Compound	Space group	System	Functional	Result
B2 MgAg	-	ε_[110] = +1.5%, uniaxial	DFT-PBE	density of states within about 0.2 eV of the Fermi level 0.282 states/eV per atom; mean Fermi velocity 12.57 10⁵ m/s; energy relative to the unstrained cell 0.902 meV/atom; uniaxial stress, positive in tension 1.170 GPa
Ge4SiC3	Pmm2	-	PET-OMat-S (machine-learned potential)	volume 14.6 Å³/atom
CaTa2O6	P42/mnm	-	MACE-MPA-0 (machine-learned potential)	elastic constant C44 55.21 GPa; Poisson's ratio (Hill average) 0.299; longitudinal speed of sound in a polycrystal 6.292 km/s; transverse speed of sound in a polycrystal 3.371 km/s; elastic Debye temperature 477.2 K
HfZrGe2O8	I-4m2	-	DFT-PBEsol	hole mass (harmonic mean over directions) 2.330 m_e; shear modulus (Hill average) 87.00 GPa; Young's modulus (Hill average) 229.2 GPa; elastic constant C11 364.6 GPa; elastic constant C12 80.13 GPa
CdCaCl4	-	freestanding sheet	DFT (LDA)	ionization energy 8.30 eV
TiSi3O8	C2	-	DFT-PBE	density 2.049 g/cm³; mean distance to the nearest neighbour 1.643 Å; lattice constant a 7.426 Å; lattice constant b 7.610 Å; lattice constant c 7.461 Å; β of the conventional cell 90.01 °
Hg4ZnSe5	R3m	(0001)-plane biaxial strain: +0.5%	Stillinger-Weber (force field)	volume 27.1 Å³/atom
Sc2TiAlO6	P4/mmm	-	rSCAN	density of states within about 0.2 eV of the Fermi level 0.329 states/eV per atom